At the r2SCAN meta-GGA level, Ga4AlN3As2 in #8 (constrained to the In4AlN3As2 lattice) shows an average nearest-neighbor distance ⟨d_NN⟩ of 2.125 Å and an average distance from the Ga site to its first coordination shell of 2.190 Å.